Simulation summary

ordered Cd<sub>0.5</sub>Hg<sub>0.5</sub>S<sub>0.5</sub>Se<sub>0.5</sub> (#160), under biaxial strain of -3% in the (0001) plane, other dimensions fixed
functional: GGA-PBEsol
mean distance to the nearest neighbour: 2.511 Å
shortest distance from S to its first shell of neighbours: 2.478 Å
longest distance from S to its first shell of neighbours: 2.516 Å